First-principles data

* Ca6SnSiNF in #216: r2SCAN (remark: doubtful: the cell and its end members may not have kept one structure) ΔE_mix vs. Fm-3m Ca6Sn2NF and Fm-3m Ca6Si2NF 5.663 meV atom⁻¹